DFT results

Within WC, Heusler NbCo$_{2}$Al (remark: doubtful: the average over energy may be far from the value at the Fermi level itself, and can even change the other way) is found to have a spin polarization ratio near the Fermi energy of 23.58 %.
Within optB88-vdW, Zn$_{4}$RuO$_{6}$ (R$\bar{3}$c) is found to have a spin polarization ratio near the Fermi energy of -83.18 % and a largest atomic spin magnetic moment of 1.391 Bohr magnetons.
A silver substitutional on vanadium (Ag$_{V}$) (site 3 of 3) in V$_{5}$S$_{8}$ (C2/m) (sublattice concentration 1/10) was studied in HSE06, where its spin polarization ratio near the Fermi energy equals 91.52 %, its cell spin magnetic moment equals 14 Bohr magnetons and its largest atomic spin magnetic moment equals 1.837 Bohr magnetons.
Fe substituting for Ti (15-fold site) in Ti3SnN (Cmcm) (1 in 18) was studied in HISS, where its spin polarization ratio near the Fermi energy equals -6.06 %, its cell spin magnetic moment equals 3.192 Bohr magnetons and its largest atomic spin magnetic moment equals 3.257 Bohr magnetons.
A zirconium substitutional on vanadium (Zr$_{V}$) (site 1 of 4) in CaV$_{4}$O$_{10}$ (Pm) (sublattice concentration 1/8) was studied in BEEF-vdW (remark: doubtful: the result may have an error that comes from the set-up or the analysis), where its spin polarization ratio near the Fermi energy equals -6.01 % and its cell spin magnetic moment equals 0.323 Bohr magnetons.
Within AM05+U, a sodium substitutional on nickel (NaNi) in NiAl$_{2}$O$_{4}$ (I4$_{1}$/amd) (sublattice concentration 1/4) is found to have a spin polarization ratio near the Fermi energy of -99.99 %, a cell spin magnetic moment of 7 Bohr magnetons and a largest atomic spin magnetic moment of 1.908 Bohr magnetons.
Within HSE12s, a cobalt substitutional on palladium (CoPd) in SrPdAs (P6$_{3}$/mmc) (sublattice concentration 1/8) is found to have a spin polarization ratio near the Fermi energy of -11.20 %, a cell spin magnetic moment of 2.582 Bohr magnetons and a largest atomic spin magnetic moment of 2.257 Bohr magnetons.
Within PBEsol, UNi$_{4}$Sn (F$\bar{4}$3m) is found to have a spin polarization ratio near the Fermi energy of 44.46 % and a largest atomic spin magnetic moment of 1.018 Bohr magnetons.
Within HSE06, the (100) facet of Fe$_{5}$Co$_{3}$ (I4/mmm) (9.9 Å slab) (remark: doubtful) is found to have a spin polarization ratio near the Fermi energy of -11.41 %.
Within HSE06, neutral copper in an interstitial position (Cu$_{i}$) in K$_{2}$WCl$_{4}$Br$_{2}$ (I4/m) (cell size N$_{atoms}$ = 36) (remark: doubtful) is found to have a spin polarization ratio near the Fermi energy of 13.82 % and a cell spin magnetic moment of 0.813 Bohr magnetons.
ZrNbMn4 (P-3m1) was studied in HISS, where its spin polarization ratio near the Fermi energy equals 2.55 % and its largest atomic spin magnetic moment equals 4.506 Bohr magnetons.
Within HSE06, the (110) surface of MnCu2Al Heusler alloy (Fm-3m) (6.2 Å film) (remark: doubtful) is found to have a spin polarization ratio near the Fermi energy of -3.88 %.
Within PBEsol, an yttrium substitutional on hafnium (YHf) in HfMn (Fd$\bar{3}$m) (sublattice concentration 1/12) (remark: doubtful) is found to have a spin polarization ratio near the Fermi energy of -0.24 % and a cell spin magnetic moment of 0.200 Bohr magnetons.
Within r²SCAN, a neutral nitrogen vacancy (VN) in Ca$_{2}$CoPtN (P4/mmm) (cell size N$_{atoms}$ = 30) (remark: doubtful) is found to have a spin polarization ratio near the Fermi energy of -22.63 %, a cell spin magnetic moment of 3.204 Bohr magnetons and a largest atomic spin magnetic moment of 1.581 Bohr magnetons.
The (10-10) surface of Hf2Co3Al (P63/mmc) (8.7 Å film) was studied in HSE06, where its spin polarization ratio near the Fermi energy equals 12.09 % and its largest atomic spin magnetic moment equals 1.958 Bohr magnetons.
Co8Fe4SiGe3 (Pm-3m) was studied in r²SCAN (remark: doubtful), where its spin polarization ratio near the Fermi energy equals -13.50 %.
Within r²SCAN, a neutral titanium vacancy (VTi) in Y$_{2}$TiNbSi$_{2}$ (P$\bar{4}$m2) (cell size N$_{atoms}$ = 24) (remark: doubtful: the cells may be in different spin or electronic states, so their differences needn't come from the stated change) is found to have a spin polarization ratio near the Fermi energy of 9.15 % and a cell spin magnetic moment of 4.505 Bohr magnetons.
Within vdW-DF, a nickel substitutional on platinum (NiPt) (next to 6 Pt and 6 Rh) in Rh$_{2}$Pt$_{7}$ (P$\bar{3}$1m) (sublattice concentration 1/21) is found to have a spin polarization ratio near the Fermi energy of -3.70 % and a largest atomic spin magnetic moment of 0.793 Bohr magnetons.
A film, in (100) orientation, of CaCo$_{4}$As$_{2}$ (about 14 Å thick, orientation given in the ordered crystal's axes, with bismuth in place of the outermost arsenic) was studied in PBEsol, where its spin polarization ratio near the Fermi energy equals -18.17 % and its largest atomic spin magnetic moment equals 1.135 Bohr magnetons.
Within r²SCAN, an iron substitutional on aluminum (FeAl) in Ca$_{3}$AlO (Pm$\bar{3}$m) (12.5% Fe-doped) (remark: doubtful) is found to have a spin polarization ratio near the Fermi energy of 5.29 % and a cell spin magnetic moment of 4.854 Bohr magnetons.
Within BLYP, the (11$\bar{2}$0) facet of IrCo$_{4}$Ag$_{3}$ (P3m1) (4.0 Å slab) (remark: doubtful) is found to have a spin polarization ratio near the Fermi energy of -50.13 %.
Within HSE06, the (110) facet of Hf$_{2}$MnIr (P4/mmm) (9.0 Å slab) is found to have a spin polarization ratio near the Fermi energy of -14.08 % and a largest atomic spin magnetic moment of 4.196 Bohr magnetons.
Within r²SCAN+rVV10, a niobium substitutional on molybdenum (Nb$_{Mo}$) (next to 4 S and 2 Se) in ordered MoVS$_{1.5}$Se$_{2.5}$ (Pm) (sublattice concentration 1/4) is found to have a spin polarization ratio near the Fermi energy of -19.95 % and a largest atomic spin magnetic moment of 0.902 Bohr magnetons.
A germanium substitutional on indium (GeIn) in UNi$_{4}$In (F$\bar{4}$3m) (sublattice concentration 1/4) was studied in r²SCAN (remark: doubtful: the cells may be in different spin or electronic states, so their differences needn't come from the stated change), where its spin polarization ratio near the Fermi energy equals 50.30 % and its cell spin magnetic moment equals 1.192 Bohr magnetons.